reaction MoO2(acac)2* → MoO2(CH3C(O)CHC(CH2)O)(acac)* + H* on Mo(321) precovered with 5.4 CH3 per nm², 1.67 nm² cell, acac: acetylacetonate by harmonic transition-state theory on RPBE//rev-vdW-DF2 (remark: a stray imaginary mode, so a lower structure may lie near; the layer rearranges into a higher form than its reference, and a lower one may exist; the search may have missed a lower arrangement of the layer; may be too fast, as any rise to the separated fragments isn't counted) => log10(s_r) at 300 °C, with s_r the reactive sticking coefficient without blocking by the layer -13.3